Within r²SCAN, Cd3HgZn2Te6 in Cm is found to have a mean distance between the tellurium site and the 4 closest atoms of 2.780 Å. Within PBEsol, a 2D form of Cu2TeS4 (remark: doubtful) is found to have a mean distance between the tellurium site and the 4 closest atoms of 2.327 Å. Within r²SCAN, CdHgZnTe3 in Cm is found to have a mean distance between the tellurium site and the 4 closest atoms of 2.779 Å. TeCrO6 in Pm was studied in PBE+D3(BJ), where its mean distance between the tellurium site and the 4 closest atoms equals 1.902 Å. Be3ZnO3Te in Pm was studied in PBEsol, where its mean distance between the tellurium site and the 4 closest atoms equals 2.759 Å. ordered Cd0.25Zn0.75Te in Pm was studied in PBEsol, where its mean distance between the tellurium site and the 4 closest atoms equals 2.670 Å. Within PBEsol, MgH2TeO5 in C2/c is found to have a mean distance between the tellurium site and the 4 closest atoms of 1.827 Å.